DFT results

Compound  System  Functional  Remark  Result
AlN(0001), with NH2 on three in four of the top Al atoms and NH3 on the rest, carrying the product of Ru(PhEt)(Et-chd) → Ru(PhEt)* + Et-chd  reaction Ru(PhEt)* + H2 → Ru(H2)* + PhEt (with the co-reactant's H-H bond parted), 1.00 nm² surface unit cell  r2SCAN+rVV10  the polar slab has an unscreened field; the precursor's own reaction is doubtful  lower bound on the imaginary frequency of the transition state 183 cm⁻¹; ZPE correction to E_TS (reference: separated reactants) 0.09 eV
amorphous Si₂N₂O (1.7 NH₂/nm², 3.4 OH/nm², 3.4 NH/nm²)  reaction O-H* + MoOCl4 → O-MoCl4(OH)*, 1.18 nm² surface unit cell  r2SCAN+rVV10  one patch of a glass that a learned potential made; the slab has a lower form  lower bound on the imaginary frequency of the transition state 192 cm⁻¹